Simulation summary

Compound	Symmetry	System	Functional	Remark	Result
N on O's site in amorphous InGaZnO4 (cooled at 3 K/ps)	-	-	DFT-HSE06	a learned potential made the glass; not checked against measurements, and a related check on crystals missed	site-to-site standard deviation of the oxygen vacancy filling energy (from ½N2, charge 0 → -1, E_F at the conduction band minimum) 0.51 eV; site-to-site standard deviation of the oxygen vacancy filling energy (from ½N2, charge +2 → -1, E_F at the conduction band minimum) 1.10 eV
antiparallel bilayer of GaSe-type AlTe on InSe in AbbA BaaB stacking	-	atomic planes listed from the bottom, A/B/C for anions, layers strained to share one in-plane unit cell	DFT (LDA)	not checked against measurements	spacing of the atomic planes bounding the van der Waals gap 3.154 Å; electrostatic potential difference (vacuum above minus vacuum below) 162.7 mV; interlayer shear mode of rigid layers 13.0 cm-1; interlayer breathing mode of rigid layers 25.9 cm-1
an O vacancy near the interface of amorphous Al2O3 on amorphous InGa3Zn2O8	-	2.0 Å into the amorphous Al2O3 from interface 1, total charge +2, reaction: H in the O vacancy + H on a nearby anion → the vacancy + H2	HISS	one path at one site in one model; not checked against measurements	forward energy barrier 1.84 eV; backward barrier 0.63 eV; reaction energy 1.21 eV
bare (111) face of copper	-	reaction Si2Cl6 → Si(SiCl3)Cl2* + Cl*, at a gas pressure of 10 Pa, in a 0.88 nm² simulation cell	transition-state theory on r2SCAN+rVV10	this method missed its lab check on sticking probabilities; a lower, reacted state exists; with estimated vibrations	log10 of the site-normalized net reaction rate in s⁻¹ at 150 °C, with competing channels neglected -1.0; log10 of the site-normalized net reaction rate in s⁻¹ at 250 °C, with competing channels neglected -0.9; log10 of the site-normalized net reaction rate in s⁻¹ at 350 °C, with competing channels neglected -0.7; log10 of the site-normalized net reaction rate in s⁻¹ at 450 °C, with competing channels neglected -0.6
[Fe(NO3)2(H2O)4]+ in water	-	octahedral, sextet, ligand bound by 2 O; ligand, in any protonation state: nitrate	ωB97M-V/SMD//B3LYP-D4 with no outer waters	-	IAO partial charge of Fe 1.97 e; average IAO charge per NO3 ligand -0.73 e; mean IAO partial charge on the H₂O ligands 0.12 e; q_IAO(most positive H) 0.454 e; spin population ρ_s(Fe) 4.37
non-crystalline In–Ga–Zn oxide with [In]:[Ga]:[Zn] = 1:3:2	-	O atom (neighbours Ga at 1.89 Å (which has 4 O), Zn at 1.97 Å (4 O), Ga at 2.01 Å (5 O), In at 2.23 Å (5 O); 3.13 Å from the defect) at an O vacancy (charge +2; the missing O was bonded to 2 In and 1 Zn; nearest metals In at 2.2 Å, In at 2.5 Å, Zn at 2.7 Å, Ga at 3.4 Å and Ga at 3.5 Å), spectrum broadened by 1 eV, photon energies calibrated using the experimental ZnO peak	r2SCAN with half a core hole	such values missed their lab check; a learned potential made the glass; includes a lasting rearrangement of the glass	O K-edge onset energy (σ = 0.25 Mb) 532.56 eV; O K-edge absorption centroid position in the 528–548 eV window 539.03 eV; O K-edge XANES peak energy (peak 1 of 2) 536.5 eV; position of the 2nd of 2 oxygen K-edge absorption peaks 541.4 eV
near-interfacial (V_O + NH) defect in a-SiO2/a-InGaZnO4 heterostructure model 2	-	0.5 Å into the a-InGaZnO4 from interface 1	HISS	one site in one model; includes a wider rearrangement of the stack; not checked against measurements	E_b (positive if bound) relative to an isolated NH radical at fixed charge +1 4.32 eV; E_b (positive if bound) relative to an isolated NH radical at fixed charge 0 5.60 eV; NH binding energy in the n-type limit (ε_F at the CBM of amorphous InGaZnO4, isolated-radical reference, positive means bound) 5.60 eV
amorphous Si3N4 with 4.3 NH2 and 4.3 NH per 100 Å² of surface	-	reaction N-H* + Ru(C6H6)(chd) → N-Ru(C6H6)(chd·H)* (Ru(C6H6)(chd) = (benzene)(1,3-cyclohexadiene)ruthenium), 1.16 nm² supercell	HSE06-D3(BJ)//r2SCAN+rVV10	r2SCAN+rVV10 missed its lab check on barriers; a lower path may exist; its edge-sharing tetrahedra may be unusually reactive; one patch of a glass that a learned potential made; other bonds change too; the slab has a lower form	energy barrier with respect to the adsorbed state 1.98 eV; saddle-point energy relative to the isolated reactants 0.95 eV
amorphous HfO2 with 6.7 F per nm²	-	reaction Hf* + 4 F* + 3 H2(g) → Hf vacancy + HfH3F(g) + 3 HF(g) at a top Hf atom (originally bonded to 5 F and 1 O), 1.19 nm² cell	rev-vdW-DF2//r2SCAN+rVV10	r2SCAN+rVV10 missed its lab check on which materials etch; one patch of a glass that a learned potential made; the surface is metastable, as it has a lower form	total reaction energy per atom removed 10.23 eV
gaseous Ti(CH3)2Cp2	-	N2 bath gas at 100 Pa, reactant at 10 Pa	unimolecular rate theory on r2SCAN-D4//PBE0-D3(BJ)	the same calculation in ωB97M-V missed its lab check on main-group rates	common logarithm of the upper bound to the total one-step unimolecular thermal decomposition rate in s⁻¹ at 100 °C -4.3; common logarithm of the upper bound to the total one-step unimolecular thermal decomposition rate in s⁻¹ at 200 °C 0.5; common logarithm of the upper bound to the total one-step unimolecular thermal decomposition rate in s⁻¹ at 300 °C 3.7; common logarithm of the upper bound to the total one-step unimolecular thermal decomposition rate in s⁻¹ at 400 °C 5.8; lower-limit temperature for total one-step unimolecular decomposition at 0.01 s⁻¹ 145 °C
non-crystalline Al2O3 with 7.2 surface OH groups per square nanometer	-	reaction MoCl5 → MoCl4* + Cl* at a full inhibitor layer of methanethiol (bound by MeSH + OH* → CH3S* + H2O; 4.5 per nm²), 1.11 nm² supercell	HSE06-D3(BJ)//r2SCAN+rVV10	not checked against measurements; in the adsorbed product the ligand only bridges to the surface; one patch of a glass that a learned potential made; the slab has a lower form	energy of the adsorbed products relative to the separated reactants -0.12 eV
gaseous CoI3	-	name: cobalt triiodide	binary-encounter-Bethe (BEB) theory on Hartree-Fock orbitals with an ωB97M-V threshold	not checked against measurements; Hartree-Fock's electronic state may differ from DFT's	total electron-impact ionization cross section at 10 eV 0.153 Å²; total electron-impact ionization cross section at 12 eV 1.40 Å²; total electron-impact ionization cross section at 15 eV 4.80 Å²; total electron-impact ionization cross section at 20 eV 9.35 Å²; total electron-impact ionization cross section at 30 eV 14.2 Å²; total electron-impact ionization cross section at 50 eV 17.1 Å²
adsorbate-free Ir (111) facet	-	C atom (bonded to 3 H and N; one of 3 alike) of intact adsorbed NMe3, surface coverage 0.98 nm⁻²	RPBE ΔSCF on r2SCAN+rVV10 geometries	its lab check passed, but had no case like this	E_B(C 1s) (E_F = 0, calibrated to one experimental line) 285.27 eV
amorphous oxide of indium and aluminum, metal atomic ratio 2:1	-	-	DFT-r2SCAN	a learned potential made the glass; not checked against measurements	share of linked metal-oxygen polyhedra that share a corner 75 %; share of linked metal-oxygen polyhedra that share an edge 24 %; share of linked metal-oxygen polyhedra that share a face 1 %
clean C54-TiSi2(001) slab	-	S atom (bonded to H and C, and to Ti of the surface) of intact adsorbed EtSH, surface coverage 0.64 nm⁻²	PBEsol ΔSCF on r2SCAN+rVV10 geometries	its lab check passed, but had no case like this; the thin slab distorts; the surface is metastable, as it has a lower form	E_B(S 2p3/2) (E_F = 0, calibrated to one experimental line) 163.88 eV
solid HgBr2	-	molecular crystal, space group Cmc21, 2 formula units per primitive cell	rev-vdW-DF2	this method missed its lab check on differences between like compounds; this functional's sublimation energies depend on the pseudopotentials	vibrationless sublimation energy Δ_subE at 0 K 83.1 kJ mol⁻¹; enthalpy of sublimation at 298 K 79.5 kJ mol⁻¹; energy cost of breaking up the lattice into free molecules without geometry relaxation 97.2 kJ mol⁻¹; negative of the intramolecular strain energy in the crystal -14.1 kJ mol⁻¹
WCl3 adsorbed on the Si-terminated (112) surface of tetragonal WSi2	-	-	RPBE//rev-vdW-DF2	the same calculation in rev-vdW-DF2 missed its lab check on binding energies	G_ads (harmonic), 10 Pa, 200 °C -2.45 eV; G_ads (harmonic), 10 Pa, 300 °C -2.16 eV; G_ads (harmonic), 10 Pa, 400 °C -1.88 eV
Cl substituting for Rh at the Σ5 (310)[001] symmetric tilt grain boundary in CsCl-type RhAl	-	substituting for Rh 1.2 Å from the boundary plane, one solute atom per 0.84 nm²	DFT-r2SCAN	not checked against measurements; the solute relaxes over 1 Å off that site	E_seg vs. substitutional solute in bulk RhAl (E_seg < 0: segregation favored) -2.19 eV
rutile TiO2 with 2 Al_Ti and 1 V_O per 8-f.u. cell	-	most stable configuration found, (001)-oriented film coherently strained on RuO2, Cm symmetry, ideal rutile axes with a ≤ b	DFT-PBEsol	not checked against measurements; undoped rutile TiO2 comes out much too soft; includes local shifts around the defects	mean polar off-centring of titanium along the a axis 0.035 Å; average polar displacement of Ti along b 0.035 Å; avg. Ti polar shift ∥ c 0.048 Å; formal-charge ionic polarization 12.4 μC/cm²
Si(NH2)2F-NHSiH3 + H3PO4 reaction in water (Si–N bond breaking, silicon nitride cluster model)	-	1 M etchant, 6 more waters treated explicitly, associative channel	PBE0-D3(BJ)/SMD//B3LYP-D4	this method missed its lab check; in ωB97M-V/SMD it lies below a neighboring minimum, so is no barrier from that side	Gibbs free energy of TS5 (H transfer) relative to the separated reactants at 25 °C -77.1 kJ mol⁻¹
C	Fd-3m	B on C's site next to B on C's site, in its lowest form at each charge	DFT-HSE06	-	Ω_rel for q = -1 with E_F at the valence-band maximum 3.9 Å3; relaxation volume for q = -1, E_F at the CBM 3.0 Å3; biaxial strain coefficient of the formation energy ((001) plane, tensile strain positive) in charge state -1, Fermi energy at the valence-band maximum -199 meV/%; rate of change of the formation energy with uniaxial-stress tensile strain along [110], q = -1, Fermi energy at the valence band edge, lowest value over orientations -120 meV/%; formation energy change per unit tensile strain under [110] uniaxial stress, highest value over orientations, q = -1, E_F at the valence band maximum -77 meV/%
Al at the symmetric tilt GB in hcp Ru with boundary plane (11-24) and tilt axis [1-100]	-	solute in place of Ru, solute density per area 3.1 nm⁻²	LAK + Landauer transport	the same calculation in r2SCAN missed its lab check on pure metals' clean boundaries; may not be converged	change in specific resistance relative to the clean grain boundary 0.196 fΩ m²; area-specific resistance 0.944 fΩ m²; mean reflection coefficient for electrons 62.5 %; Landauer conductance divided by cross-sectional area 0.6621 ×10¹⁵ S/m²
splitting of Zr(OH)3-OZr(OH)3 (ZrO2 model cluster) at the Zr–O bond by H2O2 (its O–O bond remaining unbroken) under aqueous conditions	-	pathway with the entering group first bound to the metal, at 1 M etchant with 3 more explicit waters	ωB97M-V/SMD//B3LYP-D4	this method missed its lab check; the change with temperature is unreliable; the metal has fewer neighbors than in many solids, so may react far more easily than its film; the metal may hold too few waters; ωB97M-V's barriers on metals are below measured ones; forms with a further bridge, which can be much lower, were left out	Gibbs free energy barrier at 80 °C (largest rise from the reactants or any preceding minimum) 58.7 kJ mol⁻¹; log10 of the per-bond transition state theory rate in s⁻¹ at 80 °C in 1 M etchant 4.2
rutile TiO2 with 1 Gd for Ti and 1 F for O in 8 formula units	-	lowest arrangement found, stress-free, space group P1, the ideal rutile cell's axes a ≤ b	r2SCAN+rVV10	not checked against measurements; from finite fields, so perhaps 2-3% low	high-frequency dielectric constant along a 5.31; high-frequency dielectric constant along b 5.32; c-axis electronic dielectric constant 6.11
GaP (gallium phosphide)	-	W substitutional on Ga (W_Ga)	DD-RSH-CAM	-	zero-phonon line for electron capture in charge state +1 1.18 eV; lattice relaxation energy for electron capture by the +1 charge state 0.12 eV; emission maximum assuming radiative electron capture by a center of charge +1 1.06 eV; emission FWHM at 300 K for electron capture in charge state +1 0.18 eV
electron-induced dipolar dissociation of gaseous TiFCl into F⁻ and TiCl⁺	-	-	B2GP-PLYP-D3(BJ)//ωB97X-D3(BJ)	not checked against measurements	thermochemical threshold at 0 K 10.03 eV
reaction Ir(Me-amd)* → Ir* + Me-amd* on Al/Ir-terminated IrAl(110)	-	Me-amd: N,N'-dimethylacetamidinate	rev-vdW-DF2	-	Ir-N separation at the saddle point for the dissociating bond 2.91 Å; modulus of the imaginary harmonic frequency of the transition structure on a rigid slab 83 cm-1; total net Bader charge of the adsorbed species in the TS geometry -1.50 e; ΔE_ZPE‡ for the forward reaction 0.02 eV
Au2InZr2	P4/mbm	structure optimized with r2SCAN	DFT-HSE06	-	resistivity–mean free path product for transport along a, constant-λ approximation 28.5 ×10⁻¹⁶ Ω m²; product of bulk resistivity and electron mean free path for current along c, with constant mean free path 11.8 ×10⁻¹⁶ Ω m²; resistivity times electron mean free path (same λ for all states, from the directional mean of the conductivity) 19.4 ×10⁻¹⁶ Ω m²
the gas-phase ion-pair formation e⁻ + As(NH2)2 → As(NH2)⁺ + NH2⁻ + e⁻	-	-	B2GP-PLYP-D3(BJ)//ωB97X-D3(BJ)	not checked against measurements	thermochemical threshold at 0 K 9.60 eV
the gas-phase reaction Sb(iBu)3 → SbH(iBu)2 + Me2C=CH2	-	-	transition-state theory on CCSD(T)//PBE0-D3(BJ)	not checked against measurements	log10[k∞(200 °C)/s⁻¹] -13.6; log10[k∞(300 °C)/s⁻¹] -8.8; log10[k∞(400 °C)/s⁻¹] -5.4
H-covered Si(001)-2×1	-	reaction SnCl2(g) + H* → SnHCl2* (insertion in a surface bond) at a surface Si atom, 2.36 nm² cell	rev-vdW-DF2//r2SCAN+rVV10	not checked against measurements	ΔE‡ relative to the adsorbed reactants 1.49 eV; ΔE_TS (vs. separated reactants) 0.89 eV; reverse activation barrier E_a,r 1.18 eV; overall reaction barrier, taken as the largest uphill energy difference from any earlier to any later state 1.49 eV
the gas-phase dissociative electron attachment e⁻ + TiClI → TiCl⁻ + I	-	-	r2SCAN-D4//ωB97X-D3(BJ)	not checked against measurements	thermochemical threshold at 0 K 2.68 eV